Calculated properties

Compound & Symmetry & Case & Theory & Remark & Result \\
\hline
gaseous RuBr2(CO)⁺ & - & quartet, cation of: dibromo(carbonyl)ruthenium & ωB97X-D3(BJ) & a ground state's spin is unsure & Hirshfeld charge on Ru 0.64 e; charge on each bromine atom by Hirshfeld partitioning 0.07 e; carbonyl ligand Hirshfeld charge q(CO) 0.21 e; Hirshfeld ρ$_s$(Ru) 2.11; per-atom Br Hirshfeld spin population 0.44; Hirshfeld fragment spin population ρ$_{spin}$ of the carbonyl ligand 0.02 \\
Pca2₁ HfO$_2$ with 18.8% Yb on cation sites, compensated by vacancies on 4.69% of O sites & - & fully relaxed, one Hf$_{26}$Yb$_6$O$_{61}$ special quasirandom structure (SQS), single-domain, x_1 along the long axis and x_3 along P, with P referenced to fluorite & DFT-HSE06 & not checked against measurements; the polar phase is strongly distorted; a more distorted form of the stress-free polar phase is lower & d33 0.5 pm/V; d31 2.2 pm/V; d32 -1.2 pm/V; d15 5.7 pm/V; d24 11.4 pm/V; d$_{33}$,f of a substrate-clamped film along the c axis 0.63 pm/V \\
gas-phase ion-pair dissociation e⁻ + GeHCl → GeH⁺ + Cl⁻ + e⁻ & - & - & ωB97M-V//ωB97X-D3(BJ) & not checked against measurements & thermochemical threshold at 0 K 8.13 eV \\
CoSi & P213 & free-standing 0.59 nm diameter [111] nanowire, 20 atoms per repeat, as Co10Si10 & PBEsol on rescaled r2SCAN geometries & this method missed its lab check on elements' work functions & electron work function 4.54 eV \\